Simulation summary

* SnGeSi in P-3m1, +3.6% shear strain between [11-20] and [1-100]: DFT (r2SCAN) mean nearest-neighbour (NN) spacing 2.460 Å, shortest bond length from Ge to its first coordination sphere 2.400 Å, longest Ge–X distance (X = first-shell neighbor) 2.603 Å
* PdSiTi in P-62m, No. 189, cell parameters taken from TiCoSi: DFT (r2SCAN) mean nearest-neighbour (NN) spacing 2.362 Å, mean Pd-site bond distance (CN = 12) 2.618 Å
* GeSi9 in Imm2, on the lattice of SnSi9: DFT-PBEsol mean nearest-neighbour (NN) spacing 2.392 Å, mean Ge-site bond distance (CN = 4) 2.429 Å
* In5N3Sb2 in R-3m, No. 166, cell parameters taken from In5N3As2: DFT-PBEsol mean nearest-neighbour (NN) spacing 2.492 Å, mean Sb-site bond distance (CN = 6) 2.895 Å